First-principles data

Calculations on tetragonal Sm2Fe2O3Se2 (I4/mmm) with hybrid DFT (HSE06) yield a largest spin moment on one atom of 4.901 μB.
Calculations on the (100) surface of tetragonal Mg4Ag3 (I4/mmm) (5.0 Å thick film) with DFT (PBEsol) (remark: doubtful) yield a density of states within about 0.2 eV of the Fermi level of 0.399 states/eV per atom.
Calculations on the (11-20) surface of rhombohedral Pd2Te3 (R-3m) (4.0 Å thick film) with hybrid DFT (HSE06) (remark: doubtful: it includes the strain energy of another functional's geometry) yield a surface energy of 0.30 J/m2.
Calculations on the (11-20) surface of Ti4SnBiN2 (P-6m2) (6.4 Å film) with hybrid DFT (HSE06) yield a density of states within about 0.2 eV of the Fermi level of 0.441 states/eV per atom.
With hybrid DFT (HSE06), we obtain for the (110) surface of NH4At (P-43m) (12.3 Å film) a theoretical band gap of 3.18 eV.
With DFT (r2SCAN), we obtain for the (010) surface of Pb3TeO4I2 (Amm2) (8.6 Å film) an ionization energy of 6.13 eV.
With DFT (PBEsol), we obtain for rhombohedral AuCoS2 (R-3m) an energy of formation of -0.42 eV/atom.
Calculations on a V_Pd^× center (site 2 of 4) in tetragonal NbPd9Al2 (P4/mmm) (cell size N_atoms = 48) with DFT (r2SCAN) yield a density of states within about 0.4 eV of the Fermi level of 0.390 states/eV per atom.
Calculations on a neutral Ca vacancy (next to 7 Cu) in Ca4Cu3Al (Pmm2) (32-atom cell) with DFT (r2SCAN) yield a density of states within about 0.4 eV of the Fermi level of 0.606 states/eV per atom.
Calculations on the (001) surface of Ta2Nb9 (C2/m) (18.6 Å film) with HSEsol yield a density of states within about 0.2 eV of the Fermi level of 1.065 states/eV per atom.
Calculations on a V_C^× center in hexagonal Ti2Nb3CN4 (P-6m2) (40-atom supercell, elemental reference states) with PET-OMAD-S (machine-learned potential) yield a defect formation energy of 0.59 eV.
With hybrid DFT (HSE06), we obtain for the (010) surface of orthorhombic Ag3InSn2 (Cmcm) (4.3 Å thick film) a work function of 4.15 eV.